Task: estimate the r2SCAN result for Rh2PdZn3 (space group P4/mmm) (+1% biaxial strain parallel to (100)).
Answer: length of lattice vector c 9.067 angstrom, calculated density 10.35 g/cc, mean distance to the closest neighbouring atom 2.589 angstrom, shortest Pd nearest-neighbour distance 2.640 angstrom, largest Pd–ligand distance in the first coordination shell 2.640 angstrom and εzz (z normal to the (100) plane) -1.179 %

Task: estimate the MACE-MPA-0 (machine-learned potential) result for beta-copper gallium oxide.
Answer: softest optical mode frequency at q = 0 (negative if unstable) 51.96 1/cm

Q: What does PBEsol give for SnGe7C4 (space group P3m1) (+1% [11-20] uniaxial strain)?
A: The softest optical mode frequency at q = 0 (negative if unstable) is 41.61 1/cm.

Task: estimate the PET-OMat-S (machine-learned potential) result for GaAl4N5 (space group Immm) (+1.5% [010] uniaxial strain).
Answer: average volume per atom 9 Å³ per atom

Q: What does PBEsol give for In4GaAlAs6 (space group P3m1) (remark: without LO-TO splitting)?
A: The highest-frequency Γ mode without LO–TO splitting is 349 1/cm.

Task: estimate the M06-SX result for RbK3Zn2As2H2 (space group Pm).
Answer: calculated smallest direct gap 2.466 eV

Q: What does SG4 give for LiYSe2 (space group R3m)?
A: The softest optical mode frequency at q = 0 (negative if unstable) is 116.4 1/cm.

Task: estimate the HSE12s result for In2Al2P3As (space group P-4m2).
Answer: average volume per atom 23 Å³ per atom

Task: estimate the mBEEF result for LaYCN2O2 (space group P3m1).
Answer: average volume per atom 15 Å³ per atom

Q: What does optB88-vdW give for TiWCoCu (space group Pmmm)?
A: The D(E) averaged from about 0.2 eV below to about 0.2 eV above EF is 0.922 states/eV per atom and the average electron speed at the Fermi level is 3.664 10⁵ m/s.

Q: What does PBEsol give for K2ThSnSeS3 (space group Pm)?
A: The softest optical mode frequency at q = 0 (negative if unstable) is 39.67 1/cm, the average electronic part of the relative permittivity is 6.236 and the orientationally averaged refractive index in the long-wavelength limit is 2.497.

Task: estimate the PET-OMAD-S (machine-learned potential) result for calcium metaniobate (space group C2/m).
Answer: shear modulus (VRH average) 47.86 GPa, VRH Young's modulus 123.2 GPa, Poisson's ratio from the Hill-averaged bulk and shear moduli 0.287, polycrystalline longitudinal elastic wave velocity vl 6.066 km/s, speed of sound (shear waves, polycrystal) 3.317 km/s and Debye temperature (elastic) 460.8 K

Q: What does HSE06 give for Ag2CuBiO4 (space group P1) (remark: doubtful: it includes the strain energy of another functional's geometry)?
A: The E_form is -0.2 eV atom⁻¹.

Q: What does MACE-MPA-0 (machine-learned potential) give for LiNbS3 (space group R3c) (remark: without LO-TO splitting)?
A: The highest-frequency Γ mode without LO–TO splitting is 415 1/cm.

Q: What does r2SCAN give for Pt9Cd2In (space group P-3m1)?
A: The average volume per atom is 16 Å³ per atom.

Task: estimate the HSE06 result for CdHg2ZnTe4 (space group P-4m2) (biaxially strained by +2% in the (110) plane, cell otherwise fixed) (remark: without LO-TO splitting).
Answer: highest-frequency Γ mode without LO–TO splitting 166 1/cm

Q: What does HSE06 give for K2VI3F (space group Immm)?
A: The E_form is -1.8 eV atom⁻¹.

Task: estimate the HSE06 result for Sn4SSe3 (space group R-3m).
Answer: average volume per atom 26 Å³ per atom

Q: What does r2SCAN+D3(BJ) give for CsLiZnTe2 (space group I-4m2)?
A: The electron effective mass is 0.22 mₑ.

Q: What does HSE06 give for IrCoNi2Si2 (space group P4mm)?
A: The average volume per atom is 12 Å³ per atom.

Task: estimate the r2SCAN-L result for Hf2CdC (space group R3m).
Answer: D(E) averaged from about 0.2 eV below to about 0.2 eV above EF 0.539 states/eV per atom and average electron speed at the Fermi level 3.825 10⁵ m/s

Task: estimate the LDA (VWN) result for BaNi3Li2 (space group P6/mmm) (with the lattice vectors of BaNi3Zn2).
Answer: calculated VBM–CBM gap 0.0 eV

Task: estimate the rSCAN result for BaSe2S (space group P-421m) (-3% [100] uniaxial strain).
Answer: average volume per atom 28 Å³ per atom

Q: What does LDA give for CdGa2SiAs4 (space group I-42m)?
A: The elastic constant C13 is 53.98 GPa, the elastic constant C33 is 104.7 GPa, the elastic constant C44 is 52.68 GPa, the Poisson's ratio from the Hill-averaged bulk and shear moduli is 0.263, the polycrystalline longitudinal elastic wave velocity vl is 4.874 km/s and the speed of sound (shear waves, polycrystal) is 2.763 km/s.

Task: estimate the DD-r2SCANH result for CaGaAlS4 (space group P4/nbm).
Answer: calculated smallest direct gap 4.483 eV

Q: What does vdW-DF3-opt1 give for BaMgSi (space group P4/nmm) (remark: doubtful: it includes the strain energy of another functional's geometry)?
A: The E_form is -0.5 eV atom⁻¹.

Q: What does evGW0@r2SCAN give for Mg2CdZnTe3Se (space group Pmm2)?
A: The calculated VBM–CBM gap is 2.5 eV.

Q: What does PBEsol give for K2PtSe2 (space group Immm) (strained +1.5% in shear between [100] and [010]) (remark: without LO-TO splitting)?
A: The highest-frequency Γ mode without LO–TO splitting is 220 1/cm.

Q: What does r2SCAN give for B3NP2 (space group Imm2) (uniaxially strained by +3% along [010], zero transverse strain)?
A: The mean distance to the closest neighbouring atom is 1.738 angstrom, the shortest B nearest-neighbour distance is 1.609 angstrom and the largest B–ligand distance in the first coordination shell is 1.747 angstrom.

Q: What does r2SCAN give for La2Ag3NiAl2 (space group P3m1)?
A: The resistivity ρ at 300 K is 44 μΩ-cm.

Task: estimate the SG4 result for Pb3Ge3S2Se2Te2 (space group Cm) (remark: doubtful).
Answer: hole effective mass (harmonic mean over directions) 0.217 mₑ

Q: What does r2SCAN give for Y4Au3Zn (space group P4/mmm)?
A: The D(E) averaged from about 0.2 eV below to about 0.2 eV above EF is 0.547 states/eV per atom.